Simulation summary

We ran r2SCAN meta-GGA on LiCdTiNbO₆(110) (space group Pc) and found that its surface energy γ is 1.0 J m-2. We ran r2SCAN meta-GGA on Hf₂BeSi(001) (space group Amm2) and found that its surface energy γ is 2.0 J m-2. We ran r2SCAN+rVV10 on MgBr₂·6H₂O(021) (space group C2/m) (remark: perhaps lowered by a distortion) and found that its surface energy γ is 0.2 J m-2. We ran r2SCAN+rVV10 on La₃Ag(112̄3) (space group R3̄c) and found that its surface energy γ is 0.9 J m-2.